PBE gives a Hf-for-W substitution (Hf(W)) in Ge2MoSi2W [Amm2] (x_Hf = 16.7%) a lattice parameter a of 4.660 angstrom, a unit-cell edge length b of 4.666 angstrom, a c-axis length of 8.121 angstrom, an average distance from the dopant site to its 10 nearest neighbors of 2.731 angstrom and a relative change in volume per atom of 1.438 %.
rev-vdW-DF2 gives a (001) film of Rb2CaH4 (about 15 Å thick) a valence band maximum below the vacuum level of 4.20 eV.